{"compound": "Y2GaAl2N5 (yttrium gallium aluminum nitride)", "space_group": "R3m", "method": "PET-OMAD-S (machine-learned potential)", "lowest q = 0 optical phonon frequency ν_opt (minus sign if imaginary) [1/cm]": 37.93}
{"compound": "Mo-Al compound Mo6Al7", "space_group": "R-3m", "method": "SevenNet-0 (machine-learned potential)", "lowest q = 0 optical phonon frequency ν_opt (minus sign if imaginary) [1/cm]": -31.86}
{"compound": "sulvanite-type Cu3NbS4", "system": "[001] axis strained uniaxially by +2%", "method": "MACE-MPA-0 (machine-learned potential)", "lowest q = 0 optical phonon frequency ν_opt (minus sign if imaginary) [1/cm]": 75.60}
{"compound": "HfTiO4 (hafnium titanium oxide)", "space_group": "Cm", "method": "PBEsol", "lowest q = 0 optical phonon frequency ν_opt (minus sign if imaginary) [1/cm]": 48.43, "mean electronic dielectric constant ε∞": 4.900, "polarization-averaged long-wavelength refractive index": 2.213, "measured": "HfTiO4 (orthorhombic, Pbcn): refractive index 2.2 (film, at 550 nm, annealed, XPS Hf:Ti 0.38:0.62)"}
{"compound": "Pt3NiGe2Si2", "space_group": "Pm", "method": "SevenNet-l3i5 (machine-learned potential)", "lowest q = 0 optical phonon frequency ν_opt (minus sign if imaginary) [1/cm]": 37.04}
{"compound": "SrBiSbO6", "space_group": "P312", "system": "at 5 GPa", "method": "PBEsol", "lowest q = 0 optical phonon frequency ν_opt (minus sign if imaginary) [1/cm]": 98.00, "mean electronic dielectric constant ε∞": 4.034, "polarization-averaged long-wavelength refractive index": 2.008, "signed birefringence (nε − nω)": -0.259}
{"compound": "GeSi7", "space_group": "Pm", "system": "-2.4% uniaxial strain along [001]", "method": "PET-MAD-S 1.6 (machine-learned potential)", "lowest q = 0 optical phonon frequency ν_opt (minus sign if imaginary) [1/cm]": 94.18}
{"compound": "Ti5Mo2C3N4", "space_group": "Cm", "method": "MACE-MPA-0 (machine-learned potential)", "lowest q = 0 optical phonon frequency ν_opt (minus sign if imaginary) [1/cm]": 90.63}
{"compound": "Al-Cu compound Al2Cu", "space_group": "P-3m1", "system": "(0001) plane strained biaxially by +2%, remaining dimensions unchanged", "method": "PET-OMat-S (machine-learned potential)", "lowest q = 0 optical phonon frequency ν_opt (minus sign if imaginary) [1/cm]": 134.4}
{"compound": "W3MoO12 (tungsten molybdenum oxide)", "space_group": "P4", "system": "+1.5% equibiaxial strain in (001)", "method": "PBE", "lowest q = 0 optical phonon frequency ν_opt (minus sign if imaginary) [1/cm]": -400.7}
{"compound": "CdZn3O4", "space_group": "P4/mmm", "method": "MACE-MPA-0 (machine-learned potential)", "lowest q = 0 optical phonon frequency ν_opt (minus sign if imaginary) [1/cm]": 46.76}
{"compound": "AgInCl4", "space_group": "C2/m", "system": "+1.5% biaxial strain in the (100) plane", "method": "PET-OMAD-S+D3(BJ) (machine-learned potential)", "lowest q = 0 optical phonon frequency ν_opt (minus sign if imaginary) [1/cm]": 34.88}